First-principles data

crystal; space group; system; functional; remark; result
TiAgCu2; Fm-3m; -; OFR2; -; volume 14 Å³ per atom
RuPtO4; Cmmm, #65; +1.2% equibiaxial strain in (001); HSE06; -; "energy relative to the unstrained cell 4.228 meV/atom; mean in-plane stress, positive in tension 5.345 GPa"
ZrZn2Ga; I4/mmm, #139; -; OFR2; -; formation energy -0.2 eV per atom
YTiNi4Ga2; P-6m2; -; r2SCAN; -; density of states within about 0.2 eV of the Fermi level 0.698 states/eV per atom
ordered Na0.25Li0.75Cl0.75Br0.25; Pm-3m, #221; -; LDA; -; "mean electronic relative permittivity 3.025; long-wavelength refractive index (mean over directions) 1.739; birefringence (extraordinary less ordinary index) 0.000"
RbNaCa2P2; P4mm; -; PBEsol; -; volume 30 Å³ per atom
SrLu2Se4; Fd-3m, #227; -; PBEsol+D3(BJ); doubtful: it includes the strain energy of another functional's geometry; formation energy -1.7 eV per atom
Zr2Ta2CoIrSi4; C222, #21; -; PBEsol+DMFT; -; "largest lasting moment of a d shell in the paramagnet 0.506 μB; largest instantaneous moment of a d shell 1.481 μB; mass enhancement of the quasiparticles 1.221"